We ran rev-vdW-DF2//r2SCAN+rVV10 on the reaction H2Se(g) → SeH* + H* (dissociative adsorption; SeH goes to the Ga atom and H to the P atom) at two bonded surface atoms (bare Ga and bare P) on GaP(110) (clean surface) (1.25 nm² cell) (remark: not checked against measurements) and found that its E_ads before reaction (negative = bound) is -0.93 eV and its reaction energy ΔE_r with respect to the isolated reactants is -1.31 eV.

We ran HSE06-D3(BJ)//r2SCAN+rVV10 on the etch step *AlCl + HCl(g) → *AlCl-Cl + H (on 1 N), where Cl is shared with Al (HCl splitting its H-Cl bond; once the site has reacted with 1 HCl) on clean AlN(10-10) surface (0.93 nm² cell) (remark: not checked against measurements) and found that its E_ads of the reactant (negative if bound) is -0.96 eV.

We ran r2SCAN+rVV10 on the ligand transfer F* + BCl3 → Cl* + BFCl2, which hands Cl to a top Ga atom (originally bonded to 5 F; already with 1 Cl in place of as many F) on 5-coordinated surface site of GaF3 (01-12) (2.01 nm² cell) (remark: not checked against measurements) and found that its reactant adsorption energy before reaction (negative means binding) is -1.21 eV.

When the reaction O-Ga(NMe2)2* + H2O → O-Ga(NMe2)(OH)* + HNMe2 (co-reactant's ligand exchange; following O-H* + Ga(NMe2)3 → O-Ga(NMe2)2* + HNMe2; the grafted Ga is bonded to one O and one OH of the surface) on hydroxylated β-Ga2O3(010), with 5.8 terminal OH and 5.8 bridging OH per nm² (1.37 nm² cell) is calculated with ωB97M-V//r2SCAN+rVV10 (remark: not checked against measurements), the reactant adsorption energy (negative if bound) is -0.89 eV, the reaction energy for the lowest-energy site found, between separated reactants and separated products is -0.59 eV and the E(adsorbed products) − E(separated reactants), before desorption is -0.82 eV.

We ran HSE06-D3(BJ)//r2SCAN+rVV10 with a ωB97M-V cluster correction on the etch step (*O)SiF3 + HF(g) → *OH + SiF4(g) (HF breaking the last Si-O back bond; once the site has reacted with 2 HF) on NH2-terminated α-cristobalite SiO2(101) at 4.9 NH2 nm⁻² (1.63 nm² cell) (remark: not checked against measurements; the surface is metastable, as it has a lower form) and found that its E_ads of the reactant (negative if bound) is -0.75 eV, its ΔE_rxn with reactants and products at infinite separation is 0.22 eV and its reaction energy ΔE_r (free reactants to adsorbed products, desorption excluded) is -0.26 eV.

We ran HSE06-D3(BJ)//r2SCAN+rVV10 on the reaction SbH3(g) → SbH2* + H* (dissociative adsorption) at two neighbouring atoms of a step's edge (bare Si and bare Si) on 2×1-reconstructed Si(001) with unrebonded SB steps, otherwise H-terminated (4.73 nm² cell) (remark: not checked against measurements; a structure isn't fully relaxed; its electronic state is in doubt) and found that its reactant adsorption energy (negative if bound) is -0.57 eV.

We ran HSE06-D3(BJ)//r2SCAN+rVV10 on the etch step *Al + *OH + HF(g) → *Al-F + H2O(g) (HF turning OH into H2O) on OH-terminated a-Al2O3, 7.2 OH/nm² (1.11 nm² cell) (remark: not checked against measurements; one patch of a glass that a learned potential made; other bonds change too; the surface is metastable, as it has a lower form) and found that its reactant adsorption energy before reaction (negative means binding) is -0.95 eV, its ΔE (separated reactants → separated products) is -0.05 eV and its energy of the adsorbed products relative to the separated reactants, before desorption is -0.73 eV.

When the reaction N-H* + Nb(OEt)5 → N-Nb(OEt)4* + EtOH (first ligand exchange) on (0001) face of β-Si3N4 bearing 6.0 NH2 and 6.0 NH per 100 Å² (1.50 nm² cell) is calculated with r2SCAN+rVV10 (remark: not checked against measurements), the E_ads before reaction (negative = bound) is -1.37 eV, the reaction energy with reactants and products at infinite separation is -0.11 eV, the net energy change from isolated reactants to isolated products at the most favorable site examined is -0.20 eV, the energy of reaction with all products still adsorbed, relative to the isolated reactants is -0.70 eV and the energy of desorption of the volatile reaction product is 0.59 eV.

When the etch step CCl4(g) → CCl3 (on 1 Si) + Cl (on 1 Si), where the CCl3 is held only through its Cl, with no bond from its C to the surface (CCl4 breaking its C-Cl bond) on bare 4H-SiC(11-20) (1.07 nm² cell) is calculated with r2SCAN+rVV10 (remark: not checked against measurements), the reactant adsorption energy before reaction (negative means binding) is -0.87 eV.

When the reaction AsH3(g) + H* → AsH2* + H2(g) (exchange with a surface group; the two bonds swap partners) at a surface Ge atom on H-covered Ge(001)-2×1 (2.56 nm² cell) is calculated with ωB97M-V//r2SCAN+rVV10 with a CCSD(T) cluster correction (remark: not checked against measurements), the reactant adsorption energy (negative if bound) is -0.27 eV, the energy of the separated products relative to the separated reactants is -0.50 eV, the E(adsorbed products) − E(separated reactants), before desorption is -0.53 eV and the desorption energy of the volatile product is 0.04 eV.

We ran HSE06-D3(BJ)//r2SCAN+rVV10 on the ligand transfer F* + Al(NMe2)3 → NMe2* + AlF(NMe2)2, which hands NMe2 to a top La atom (originally bonded to 9 F) on LaF3(0001) (1.33 nm² cell) (remark: not checked against measurements) and found that its reactant adsorption energy before reaction (negative means binding) is -2.28 eV, its ΔE (separated reactants → separated products) is 0.59 eV, its energy of the adsorbed products relative to the separated reactants, before desorption is -0.45 eV and its energy to desorb the gaseous product is 1.04 eV.

When the etch step (*Ge)2(*GeH)Si(OH) + HF(g) → (*Ge)2SiF(OH) + *GeH2 (HF breaking the Si-Ge dimer bond) on Si0.5Ge0.5(100) surface with OH on the Si atom and H on the Ge atom of every dimer, on alternating sides of the dimer row (at the Si that starts bonded to O at 1.66, Ge at 2.39, Ge at 2.39 and Ge at 2.46 Å, whose 2.46 Å bond breaks, 1.22 nm² cell) is calculated with RPBE//r2SCAN+rVV10 (remark: not checked against measurements; one random arrangement of the alloy), the E_ads of the reactant (negative if bound) is -0.36 eV and the ΔE_rxn from isolated reactants to product is -0.83 eV.

When the reaction TiCl4 → TiCl3* + Cl* (dissociative adsorption) on bare (-111) surface of monoclinic HfO2 (1.31 nm² cell) is calculated with RPBE//r2SCAN+rVV10 (remark: not checked against measurements), the E_ads before reaction (negative = bound) is -0.95 eV, the reaction energy ΔE_r with respect to the isolated reactants is -0.62 eV and the reaction energy referenced to the separated reactants, for the most favorable site found is -0.85 eV.

We ran RPBE//r2SCAN+rVV10 on the reaction H2O(g) → OH* + H* (dissociative adsorption; OH goes to the Sn atom and H to the Ge atom) at neighbouring atoms of two dimers in one row (bare Ge and bare Sn) on clean germanium (001) surface with a 2×1 reconstruction (2.56 nm² cell) (remark: not checked against measurements) and found that its reactant adsorption energy (negative if bound) is -0.22 eV and its energy of reaction, from isolated reactants to product is -0.15 eV.

When the reaction O-H* + Ti(OiPr)4 → O-Ti(OiPr)3* + iPrOH (first ligand exchange) on hydroxylated bixbyite In2O3(111) (3.4 bridging OH nm⁻²) (1.78 nm² cell) is calculated with rev-vdW-DF2//r2SCAN+rVV10 (remark: not checked against measurements; a more strongly bound state lies off this path), the reactant adsorption energy (negative if bound) is -1.77 eV.

We ran rev-vdW-DF2//r2SCAN+rVV10 on the reaction (O)2Ti(OiPr)2* + H2O → (O)2Ti(OH)(OiPr)* + iPrOH (co-reactant's ligand exchange; following O-H* + Ti(OiPr)4 → O-Ti(OiPr)3* + iPrOH and then O-H* + O-Ti(OiPr)3* → (O)2Ti(OiPr)2* + iPrOH; the grafted Ti is bonded to two O of the surface) on anatase TiO2(001) surface hydroxylated with 4.7 singly coordinated (terminal) OH per nm² (1.28 nm² cell) (remark: not checked against measurements) and found that its reactant adsorption energy (negative if bound) is -0.58 eV, its energy of the separated products relative to the separated reactants is 0.32 eV, its E(adsorbed products) − E(separated reactants), before desorption is -0.32 eV and its desorption energy of the volatile product is 0.65 eV.

When the etch step SF4(g) → F (on 2 Zn) + SF3 (on 1 O) (SF4 breaking its S-F bond) on bare wurtzite ZnO(10-10) (1.34 nm² cell) is calculated with RPBE//r2SCAN+rVV10 (remark: not checked against measurements; the adsorbed state is a chemically bound adduct; the path starts from an adduct), the E_ads of the reactant (negative if bound) is -0.48 eV.

We ran rev-vdW-DF2//r2SCAN+rVV10 on the reaction Si2H6(g) → SiH3* + SiH3* (dissociative adsorption) at the two atoms of one dimer (bare As and bare As) on clean GaAs(001)-β2(2×4) (the dimer is a top one, 2.55 nm² cell) (remark: not checked against measurements) and found that its reactant adsorption energy (negative if bound) is -0.45 eV and its energy of reaction, from isolated reactants to product is 0.78 eV.

When the reaction Al(CH3)3(g) → Al(CH3)2* + CH3* (dissociative adsorption; Al(CH3)2 goes to the N atom and CH3 to the Ga atom) at two top atoms that face each other across a trough (bare Ga and bare N) on clean (10-10) face of GaN (1.32 nm² cell) is calculated with RPBE//r2SCAN+rVV10 (remark: not checked against measurements), the reactant adsorption energy (negative if bound) is -0.62 eV and the energy of reaction, from isolated reactants to product is -1.12 eV.

When the reaction NH3 → NH2* + H* (dissociative adsorption) on clean Nb(110) (1.23 nm² cell) is calculated with rev-vdW-DF2//r2SCAN+rVV10 (remark: not checked against measurements), the reactant adsorption energy (negative if bound) is -0.98 eV and the energy of reaction, from isolated reactants to product is -2.23 eV.

We ran rev-vdW-DF2//r2SCAN+rVV10 on the reaction BH3 → BH2* + H* (dissociative adsorption) on bare cubic TaN(100), distorted (1.54 nm² cell) (remark: not checked against measurements; its electronic state is in doubt; the ideal slab's distortion is peculiar to this cell) and found that its reactant adsorption energy (negative if bound) is -2.60 eV and its energy of reaction from isolated reactants to product, at the best site identified is -1.88 eV.

When the reaction H2 → H* + H* (dissociative adsorption) on adsorbate-free monoclinic WO3(001) (1.08 nm² cell) is calculated with RPBE//r2SCAN+rVV10 (remark: not checked against measurements), the reactant adsorption energy (negative if bound) is 0.09 eV and the energy of reaction, from isolated reactants to product is 1.44 eV.